DFT results

Within HSE06, Fe2IrAl3 [P4/mmm, No. 123] is found to have a magnetization M of 0.75 Bohr magnetons per atom.
Within PBEsol, TiCo8 [I4/mmm, No. 139] is found to have a magnetization M of 1.15 Bohr magnetons per atom.
RuCo5Ni(11-20) surface [R3m, No. 160] (3.8 Å slab) was studied in PBEsol, where its magnetization M equals 1.40 Bohr magnetons per atom.
A (111) slab of Ir3Rh (ca. 9 Å thick, outermost rhodium exchanged for iron) was studied in HISS (remark: doubtful), where its magnetization M equals 0.63 Bohr magnetons per atom.
Within v2-sregTM, a (100) film of NbPd (about 9 Å thick (on the ordered crystal's own axes), with V for the outermost Nb) is found to have a magnetization M of 0.26 Bohr magnetons per atom.
The (110) surface of MnGaB [Cmmm] (5.5 Å film) was studied in HSE06, where its magnetization M equals 0.50 Bohr magnetons per atom.
VAlO3 [P21/m, No. 11] was studied in LDA (remark: not the ground state), where its magnetization M equals 0.40 Bohr magnetons per atom.
Within PBEsol+SOC, GdMn2Si2(100) surface [I4/mmm, No. 139] (3.9 Å slab) is found to have a magnetization M of 2.52 Bohr magnetons per atom.
Within PBEsol, WCr3Al2C2(11-20) surface [P3m1, No. 156] (5.7 Å slab) is found to have a magnetization M of 0.41 Bohr magnetons per atom.
Within r2SCAN, Cr2Rh3Pt4(001) surface [C2/m, No. 12] (15.3 Å slab) (remark: not the ground state; doubtful) is found to have a magnetization M of 0.34 Bohr magnetons per atom.
ordered Mn3Si0.5Ge1.5 [R3m, No. 160] was studied in SCAN+rVV10, where its magnetization M equals 1.58 Bohr magnetons per atom.
Within r2SCAN, TlNiGaF6(11-20) surface [P312, No. 149] (7.8 Å slab) is found to have a magnetization M of 0.22 Bohr magnetons per atom.